[r2SCAN+rVV10] SrCr₄Se₈ (R3̄m, no. 166): volume scaling exponent of the magnetic moment = 0.24, incompressibility K = 35.9 GPa
[r²SCAN] Sc₂Pd₉Sn (P4/mmm, no. 123): ρλ along the worst axis = 21.6 ×10⁻¹⁶ Ω m²
[r²SCAN] LaGaGe₂ (P4/mmm, no. 123): bandwidth of hyperbolic dispersion = 0.00 eV, mean imaginary part of the interband dielectric function from 800 to 2500 nm = 62
[r²SCAN] Sc₃PtN (Pnma, no. 62): plasma frequency = 2.06 eV, Fermi velocity vF (rms) = 1.74 ×10⁵ m/s, ρλ = 22.8 ×10⁻¹⁶ Ω m², lowest plasma frequency ωp = 1.85 eV, largest principal plasma frequency = 2.25 eV, product of bulk resistivity and mean free path (ρ0λ) along the optimal axis = 19.0 ×10⁻¹⁶ Ω m²
[r2SCAN+rVV10] C10H4AgN2S8 (Pnnm): ε2 at 3 eV excluding the intraband (Drude) term = 1.6, ε2 at 5 eV excluding the intraband (Drude) term = 1.6
[r2SCAN+rVV10 shifted to the HSE06 gap] C12H17PS3 (P21): zero-frequency electronic refractive index = 1.80, high-frequency dielectric constant = 3.24, optical constant n at 589 nm = 1.84, birefringence Δn at long wavelengths = 0.121, refractive-index anisotropy at 589 nm = 0.136, Abbe value = 31
[r2SCAN+rVV10] C₈H₅Br₂NO₄ (P2₁/c, no. 14): convex hull distance ΔE_hull = 495 meV/atom, cohesive energy Ec = 4.76 eV/atom, theoretical density = 2.36 g/cc
[r2SCAN+U] BaMoO₃ (C222₁, no. 20): elastic constant C44 = 45.2 GPa, elastic constant C55 = 40.1 GPa, elastic constant C66 = 57.8 GPa
[r2SCAN+U shifted to the HSE06 gap] FeGeF₄ (Pmn2₁, no. 31): zero-frequency electronic refractive index = 1.65, high-frequency dielectric constant = 2.72, optical constant n at 589 nm = 1.68, birefringence Δn at long wavelengths = 0.022, refractive-index anisotropy at 589 nm = 0.019, Abbe value = 32
[r²SCAN] Cu₂AsPO₇ (Cm, no. 8): ΔEf = -1.45 eV/atom
[r²SCAN] BaTaVO₆ (P3, no. 143): G = 37.9 GPa, modulus of elasticity = 99.8 GPa, Poisson's ratio = 0.32, theoretical density = 5.80 g/cc, incompressibility K = 82.9 GPa, A^U = 2.0
[r²SCAN] Hf₄Fe₃Cu (P4/mmm, no. 123): ρλ along the worst axis = 28.5 ×10⁻¹⁶ Ω m², spin polarization of the current = 28 %
[r²SCAN] Li₄GaF₇ (F4̄3m, no. 216): ⟨q_Bader⟩(Li) = 0.91 e, ⟨q_Bader⟩(Ga) = 2.21 e, ⟨q_Bader⟩(F) = -0.83 e
[r2SCAN+U] Sr2FeTcO6 (I4/m): EFG Vzz (Sr) = -2.43 ×10²¹ V/m², ηQ(Sr) = 0.00, Sr quadrupolar coupling constant CQ (absolute value) = 17.9 MHz, max. NQR freq. (Sr) = 2.99 MHz, EFG Vzz (Fe) = 0.58 ×10²¹ V/m², ηQ(Fe) = 0.00
[r²SCAN] La₁₅GdO₂₄ (C2, no. 5): m(Gd) = 6.87 μB
[r²SCAN] YScRuPt (F4̄3m, no. 216): Y 4d partial density of states at the Fermi level per eV per Y atom = 0.22, Sc 3d partial density of states at the Fermi level per eV per Sc atom = 0.23, Ru 4d partial density of states at the Fermi level per eV per Ru atom = 0.37, Pt 5d partial density of states at the Fermi level per eV per Pt atom = 0.27